First-principles data

Calculations on Pd7Ga2O10 (P2/m) (gap: HSE06, wavelength: 193, period: 100, width: 30, height: 150) with r²SCAN, with independent particles yield an index of refraction of the film at 193 nm of 2.10 and an imaginary part of the film's refractive index at 193 nm of 1.40.
With r²SCAN with the gap of HSE06, with independent particles, we obtain for orthorhombic TiDyO2N (No. 33) (gap: HSE06, wavelength: 193, period: 100, width: 30, height: 150) an index of refraction of the film at 193 nm of 2.32 and an imaginary part of the film's refractive index at 193 nm of 0.97.
With r²SCAN+rVV10, with independent particles, we obtain for monoclinic Pd2Bi5Ge3Sb5O30 (No. 5) (gap: own, wavelength: 193, period: 100, width: 30, height: 150) an index of refraction of the film at 193 nm of 1.97 and an imaginary part of the film's refractive index at 193 nm of 1.22.
Calculations on trigonal WSc2O6 (No. 150) (gap: HSE06, wavelength: 193, period: 100, width: 30, height: 150) with r²SCAN with the gap of HSE06, with independent particles yield an index of refraction of the film at 193 nm of 2.30 and an imaginary part of the film's refractive index at 193 nm of 1.35.
With r²SCAN with the gap of G₀W₀@r²SCAN, with independent particles, we obtain for LiBa4Ge2ON5 (P-1) (gap: G0W0, wavelength: 193, period: 100, width: 30, height: 150) an index of refraction of the film at 193 nm of 2.28 and an imaginary part of the film's refractive index at 193 nm of 1.13.
Calculations on tetragonal zircon VBiO4 (No. 141) (gap: HSE06, wavelength: 193, period: 100, width: 30, height: 150) with r²SCAN with the gap of HSE06, with independent particles yield an index of refraction of the film at 193 nm of 2.82 and an imaginary part of the film's refractive index at 193 nm of 1.17.
Calculations on rhombohedral YLaSbS (No. 160) (gap: HSE06, wavelength: 193, period: 100, width: 30, height: 150) with r²SCAN, with independent particles yield an index of refraction of the film at 193 nm of 2.02 and an imaginary part of the film's refractive index at 193 nm of 1.83.
With r²SCAN with the gap of HSE06, with independent particles, we obtain for monoclinic NbTa2Ti4Al3O20 (No. 8) (gap: HSE06, wavelength: 193, period: 100, width: 28, height: 150) an index of refraction of the film at 193 nm of 2.18 and an imaginary part of the film's refractive index at 193 nm of 1.18.
With r²SCAN+rVV10 with the gap of G₀W₀@r²SCAN, with independent particles, we obtain for orthorhombic Ba2OSe (No. 59) (gap: G0W0, wavelength: 193, period: 100, width: 30, height: 150) an index of refraction of the film at 193 nm of 2.49 and an imaginary part of the film's refractive index at 193 nm of 0.96.
With r²SCAN with the gap of HSE06, with independent particles, we obtain for tetragonal SiSe2 (No. 82) (gap: HSE06, wavelength: 193, period: 100, width: 30, height: 150) an index of refraction of the film at 193 nm of 2.21 and an imaginary part of the film's refractive index at 193 nm of 1.24.
Calculations on Zr4C3Cl2 (P-3m1) (gap: HSE06, wavelength: 193, period: 100, width: 30, height: 150) with r²SCAN, with independent particles yield an index of refraction of the film at 193 nm of 2.19 and an imaginary part of the film's refractive index at 193 nm of 1.36.
Calculations on tetragonal Y3Gd4LaO8Te2F4 (No. 99) (gap: own, wavelength: 193, period: 100, width: 30, height: 150) with r²SCAN, with independent particles yield an index of refraction of the film at 193 nm of 2.07 and an imaginary part of the film's refractive index at 193 nm of 1.17.
Calculations on tetragonal AlLiSb4O8 (No. 117) (gap: HSE06, wavelength: 193, period: 100, width: 30, height: 150) with r²SCAN with the gap of HSE06, with independent particles yield an index of refraction of the film at 193 nm of 2.04 and an imaginary part of the film's refractive index at 193 nm of 1.12.
Calculations on hexagonal ReB3 (No. 187) (gap: HSE06, wavelength: 193, period: 100, width: 30, height: 225) with r²SCAN, with independent particles yield an index of refraction of the film at 193 nm of 2.26 and an imaginary part of the film's refractive index at 193 nm of 1.67.
Calculations on SrBi2O4 (R-3m) (gap: G0W0, wavelength: 193, period: 100, width: 30, height: 150) with r²SCAN with the gap of G₀W₀@r²SCAN, with independent particles yield an index of refraction of the film at 193 nm of 2.24 and an imaginary part of the film's refractive index at 193 nm of 0.99.
Calculations on tetragonal PdBi2O4 (No. 130) (gap: HSE06, wavelength: 193, period: 100, width: 30, height: 150) with PBEsol with the gap of HSE06, with independent particles yield an index of refraction of the film at 193 nm of 2.78 and an imaginary part of the film's refractive index at 193 nm of 1.70.